crystal & case & theory & remark & Arrhenius activation energy referenced to the adsorbed state at 250 °C [eV] & decadic logarithm of the rate coefficient in s⁻¹ for reaction out of the adsorbed state at 250 °C & base-10 logarithm of the reverse rate coefficient in s⁻¹ at 250 °C & log10 of the reaction probability per surface collision at 250 °C \\
\hline
a-SiO₂ slab with 4.1 surface OH per nm² & reaction O-H* + Hf(NMe2)4 → O-Hf(NMe2)3* + HNMe2 (Hf(NMe2)4 = tetrakis(dimethylamido)hafnium) at a full inhibitor layer of 2,2,6,6-tetramethyl-3,5-heptanedione (enol) (bound by Hthd + OH* → C11H19O2* + H2O; 1.4 per nm²), 1.45 nm² cell, gas at 10 Pa & transition-state theory on ωB97M-V//r²SCAN+rVV10 & not checked against measurements; from a constrained structure, not a true saddle; one patch of a glass that a learned potential made; the reference layer relaxed to a lower form; the slab has a lower form; with estimated vibrations & 1.20 & -1.6 & 2.0 & -12.0 \\